According to PBEsol ΔSCF on HSE06 geometries, an In atom (bonded to 3 As at 2.57 to 2.58 Å; 3.1 Å from the defect's centre; 3.7 Å into the In0.5Ga0.5As from the interface) at an As vacancy (charge +1; 1.9 Å into the In0.5Ga0.5As from the interface) in a stack of cation-terminated In0.5Ga0.5As(001) capped with Al2O3 (remark: atoms' shifts narrowly missed their lab check; one small model of the interface; the alloy is an ordered stand-in) has a final-state (screening) part of the In 3d shift (relative to the same atom without the defect) of -0.05 eV.